First-principles data

- HfSe2-supported SnSSe layer (S-Sn-Se upward) in AbC AcB registry, site order bottom to top, uppercase = anion, coherently strained layers: optB86b-vdW (remark: not checked against measurements; rough, as the gap is nearly or fully closed) valence band edge E_v relative to the vacuum above the top surface -5.353 eV, energy of the conduction band bottom with the top-side vacuum level set to zero -5.256 eV